First-principles data

phonons alone in r²SCAN, at 300 K run on ZnIn₅S₈ [F4̄3m], spin-orbit: if heavy finished: phonon-limited electrical resistivity at 300 K = 72.28 uOhm cm, r2SCAN electron mean free path at 300 K, including any spin-orbit correction = 5.2 nm